{"formula": "bare m-HfO2(-111) surface", "case": "recoil ejection of O from the surface, kick 25° from the outward normal at a random open azimuth to the O atom, which has 2 O-Hf bonds to the surface and is outermost, 1.31 nm² cell at 0 K", "xc": "r2SCAN molecular dynamics", "remark": "not checked against measurements", "threshold recoil energy [eV]": 10.9, "ratio of the threshold recoil energy to the frozen-atom removal energy": 1.11}
{"formula": "4H-SiC", "case": "O_C-O_C pair, 4H polytype, charge -1, spin 1/2, on the hexagonal site of C and the hexagonal site of C, about C1 symmetry, nucleus: O with 3 Si at 1.74 to 1.93 Å, part of the defect, 3.97 Å from the atom with the most spin", "xc": "HSE06", "net p spin on the atom (in its PAW sphere) [electrons]": 0.002}